Compound	Symmetry	System	lab value	Theory	Result
Bi4O7	P-1, No. 2	gap: HSE06, wavelength: 589, thickness: 500	-	r2SCAN+rVV10 with independent particles and HSE06's gap, at 589 nm	refractive index at 589 nm (for photon energies below the direct gap) 2.60; optical birefringence at λ = 589 nm (provided ħω is below the direct bandgap) 0.105
rubidium chloride (RbCl)	F-43m, No. 216	-	RbCl (cubic, Fm-3m): density = 2.76 g/cm³ (298 K)	PBEsol	D_calc 2.08 g/cm³
Sn3Se2Br2	R-3m	-	-	r2SCAN+rVV10	D_calc 5.37 g/cm³; signed distance to the hull of all other phases (positive above) 59 meV per atom; E_coh per atom 3.25 eV per atom
LiMnP	P4/nmm, No. 129	-	-	r2SCAN+rVV10	site magnetic moment (max.) 3.80 μ_B; volume magnetization μ_0M 0.00 T; energy by which FM order is favored over the best competing order -540 meV per magnetic atom
SrRh2SnO6	C2/m, No. 12	temperature: 300	-	Boltzmann equation in PET-MAD, on a structure that the potential relaxed and DFT didn't	coherence fraction κ_C/κ_L at 300 K (MLIP, BTE) 2 %; MLIP-BTE ratio of four-phonon to total scattering for heat-conducting modes at T = 300 K 5 %; κ-weighted median phonon MFP (MLIP, BTE, 300 K) 28.3 nm
YbNi	Pm-3m, No. 221	-	-	r2SCAN+rVV10	magnetic moment per atom 0.00 μ_B/atom
FeB-type thorium monosilicide	-	-	-	PBEsol with the coupling to phonons	linear specific heat coefficient 4.44 mJ/(mol K²)
Os2BeAl	Fm-3m, No. 225	-	-	time-dependent LDA	energy of the dominant peak in the electron energy-loss spectrum from time-dependent DFT 24.7 eV